Calculated properties

MnN2Cl2 in C2/m, no. 12 was studied in LDA (remark: not the ground state), where its largest spin moment on one atom equals 4.517 μB.
ScB4 in P4/mbm, no. 127 was studied in PBEsol, where its computed band gap equals 0.0 eV.